Calculations on an O vacancy holding one H (charge +1) in amorphous In-Ga-Zn-O (In:Ga:Zn = 1:3:2) with r²SCAN (remark: not checked against measurements; a learned potential made the glass; with the core hole its sign may differ; some sites include a lasting rearrangement of the glass) yield a 1σ spread of the initial-state O 1s core-level shift over 24 defect sites, each averaged over all O within 4 Å of the defect, referenced to the same atoms without the defect of 0.12 eV.